1. monoclinic Co5Ir3 (C2/c), V_Ir^0 center, lattice site 4e, (x, y, z) = (0, 0.54, 0.25), at the Ir-rich chemical potential: r2SCAN unrelaxed defect formation energy 2.00 eV, net magnetic moment change Δμ 1.4 μB
2. monoclinic Ba2Cu2P2Te2O13 (C2/c), V_O^0 center, Wyckoff site 8f, x = 0.14, y = 0.19, z = 0.93, O-rich chemical potential: r2SCAN unrelaxed defect formation energy 3.09 eV, net magnetic moment change Δμ 0.0 μB
3. Y0.5Bi0.5F3 (Pnma), random solid solution: r2SCAN cell volume per atom 12.7 Å³ per atom
4. trigonal BaSrAu (P3m1): r2SCAN+rVV10 total magnetic moment per atom 0.07 Bohr magnetons per atom